Formula; Symmetry; System; Theory; Remark; Result
NO adsorbed on Ge(100)-(2×1), with one Cl on each dimer atom; -; coverage 0.78 per nm², reacted: its N on 2 Ge, inserted into a surface bond, and in the surface 1 Ge-Ge bond opened; r²SCAN+rVV10; "not checked against measurements; other products may be lower"; reactive adsorption energy from the gas (negative if exothermic) -0.60 eV
amorphous oxide of In and Ga in the atomic ratio 3:1; -; In atom (bonded to 6 O at 2.03 to 2.52 Å), defect-free, melt-quenched sample 8; r²SCAN with semicore states; "such values missed their lab check, which had only other elements; a learned potential made the glass"; quadrupole coupling C_Q of ¹¹⁵In -389 MHz
product complex of the gas-phase protolysis Rh(cod)Cp + HBr → Rh(cod)Br + CpH; -; "singlet; cod: 1,5-cyclooctadiene"; ωB97X-D3(BJ); -; "H-C distance (bond that the reaction forms) 1.10 Å; H-C Mayer bond order (bond that the reaction forms) 0.95"
tetragonal (P42/nmc) Hf0.5Zr0.5O2:Y,Cl with Y at a cation-site fraction of 6.25% and Cl at an anion-site fraction of 3.12%; -; stress-free, Hf15Zr15Y2O62Cl2 SQS supercell, one configuration; DFT-LDA; "not checked against measurements; the tetragonal cell is distorted, and is tetragonal only on average"; mean optical permittivity 5.33
the aqueous cleavage of the Si-Si bond of Si(SiH3)F2-SiH3 (a cluster model of silicon) by H3PO4; -; 3 further explicit waters, etchant at 1 mol/L, associative path; ωB97M-V/SMD//B3LYP-D4; this method missed its lab check; Gibbs energy of the intermediate relative to the separated reactants (adduct, 25 °C) 13.8 kJ/mol
I41/amd TiO2 (anatase) as a freestanding (101) slab 6 cation layers thick; -; 2×1 lateral cell (39 Å²), no adsorbates, 1 substitutional Zn at Ti sites and 1 V_O, dopants in the subsurface cation layer; r²SCAN+rVV10; not checked against measurements; "mean effective coordination number of Zn 4.8; mean bond length of Zn 2.005 Å; mean Bader charge of Zn 1.39 e; shortest distance from Zn to O vacancy 2.01 Å; mean change in the bond vectors far from the dopants 0.02 Å"
initially bare α-Al2O3(1-102), after replacing 1.6 O per nm² by S; -; cell area 1.22 nm²; r²SCAN+rVV10; -; "mean Bader charge (added S bonded to 2 Al) -1.55 e; mean S-Al bond length (added S bonded to 2 Al) 2.255 Å"
rutile SnO2; P42/mnm; Au on Sn's site, charge -1, spin 1, about D2h symmetry, nucleus: O with 2 Sn at 2.02 Å and 1 Au at 2.13 Å, 2.13 Å from the atom with the most spin, mean of 2 alike; HSE06 hybrid DFT; the ground state is unsure; "principal ¹⁷O hyperfine value (smallest in size) -49.1 MHz; principal ¹⁷O hyperfine value (middle in size) -49.6 MHz; principal ¹⁷O hyperfine value (largest in size) -80.8 MHz; core-polarization part of the isotropic ¹⁷O hyperfine coupling 7.88 MHz"